α-Al2O3 (space group R-3c), Ru on Al's site, charge +1, spin 1, about C1 symmetry, nucleus: O with 3 Al at 1.86 to 2.02 Å and 1 Ru at 1.95 Å, 1.95 Å from the atom with the most spin by HSE06 (remark: the sign means little, as η is near 1) → quadrupole coupling eQVzz/h of ¹⁷O 3.82 MHz, field-gradient asymmetry η 0.93
antiferrodistortive SrTiO3, Ti-site Hg, charge -1, spin 1/2, about C1 symmetry, nucleus: O with 1 Ti at 1.76 Å, 1 Hg at 2.26 Å and 3 Sr at 2.48 to 2.88 Å, 2.26 Å from the atom with the most spin by r²SCAN on HSE06 geometries (remark: this charge is never the stable one; some of the distortion may be the host's own) → quadrupole coupling eQVzz/h of ¹⁷O 1.01 MHz, net spin on the atom (in its Voronoi cell) -0.005 electrons